Simulation summary

K2LiAlH3F3 (space group No. 160) was studied in r2SCAN, where its mass density equals 2.39 g/cm3, its ΔE vs. competing phases equals 12 meV/atom and its cohesive energy of the solid equals 3.57 eV per atom.
Within r2SCAN, iron(III) selenide (Fe2Se3) (space group No. 44) is found to have a mass density of 4.74 g/cm3 and a cohesive energy of the solid of 3.69 eV per atom.
the barium magnesium telluride BaMgTe2 (space group No. 26) was studied in r²SCAN+rVV10, where its mass density equals 4.08 g/cm3, its ΔE vs. competing phases equals 201 meV/atom and its cohesive energy of the solid equals 3.64 eV per atom.
the Li-In compound Li2In3 (space group No. 123) was studied in PBEsol, where its mass density equals 5.84 g/cm3 and its D(EF) equals 0.33 per eV per atom.
SrAgH3 (space group Pm-3m) was studied in r2SCAN, where its mass density equals 5.27 g/cm3, its ΔE vs. competing phases equals 111 meV/atom, its cohesive energy of the solid equals 2.62 eV per atom and its D(EF) equals 0.04 per eV per atom.
Within r²SCAN+rVV10, KInSnTe4 (space group Immm) is found to have a mass density of 5.61 g/cm3, a ΔE vs. competing phases of 193 meV/atom, a cohesive energy of the solid of 2.83 eV per atom and a D(EF) of 0.30 per eV per atom.
Within r2SCAN, the Pd-Be compound Pd3Be5 (space group No. 123) is found to have a mass density of 7.22 g/cm3, a ΔE vs. competing phases of 58 meV/atom, a cohesive energy of the solid of 4.33 eV per atom and a D(EF) of 0.30 per eV per atom.
Within r2SCAN, La4Bi2O6(SO4)Se2 (space group No. 1) is found to have a mass density of 6.25 g/cm3 and a cohesive energy of the solid of 5.49 eV per atom.
Within r²SCAN+D4, metaarsenous acid (HAsO2) (space group No. 7) is found to have a mass density of 3.48 g/cm3 and a ΔE vs. competing phases of 29 meV/atom.
Within r²SCAN+rVV10, Ba3H2Cl4 (space group No. 11) is found to have a mass density of 3.81 g/cm3 and a cohesive energy of the solid of 4.02 eV per atom.
Within r²SCAN+rVV10, the strontium indium arsenide Sr3In2As4 (space group No. 15) is found to have a mass density of 5.05 g/cm3, a ΔE vs. competing phases of 22 meV/atom and a cohesive energy of the solid of 3.64 eV per atom.
NbSeCl (space group No. 164) was studied in r²SCAN+D4, where its mass density equals 5.42 g/cm3 and its ΔE vs. competing phases equals 30 meV/atom.
Within r2SCAN, the magnesium boride Mg3B16 (space group No. 6) is found to have a mass density of 2.30 g/cm3, a cohesive energy of the solid of 5.52 eV per atom and a D(EF) of 0.067 per eV per atom.
the lanthanum gallium chloride La3GaCl3 (space group No. 221) was studied in r²SCAN+rVV10, where its mass density equals 4.68 g/cm3, its ΔE vs. competing phases equals -19 meV/atom, its cohesive energy of the solid equals 4.72 eV per atom and its D(EF) equals 0.22 per eV per atom.
Within r2SCAN, the cesium sodium silver phosphide CsNa2Ag3P2 (space group No. 166) is found to have a mass density of 4.75 g/cm3, a ΔE vs. competing phases of 19 meV/atom and a cohesive energy of the solid of 2.64 eV per atom.
Within r2SCAN, AuSnSb (space group P213) (no spin) is found to have a mass density of 9.70 g/cm3, a cohesive energy of the solid of 3.18 eV per atom and a D(EF) of 0.32 per eV per atom.